Computed values

1. MoRu₂Ni₂ in Fmm2, #42: DFT (PBEsol) B_0 280 GPa
2. ordered MnGaAl₀.₂₅In₀.₇₅ in Imm2, #44: MACE-MPA-0 (machine-learned potential) (remark: not the ground state) B_0 71 GPa
3. Zr₂NbAg in P4/mmm, #123: DFT (PBEsol) B_0 119 GPa
4. ScZr₂Co in Pnma, #62: MACE-MPA-0 (machine-learned potential) B_0 85 GPa